Calculated properties

compound & symmetry & theory & result \\
\hline
HfPt$_2$Zn$_3$ & P6/mmm & r²SCAN & ρλ along the worst axis 17.0 ×10⁻¹⁶ Ω m² \\
CIn$_2$NZr$_4$ & P-3m1 & r²SCAN & 450 nm reflectance 51 %; 550 nm reflectance 55 %; 633 nm reflectance 53 %; 650 nm reflectance 53 % \\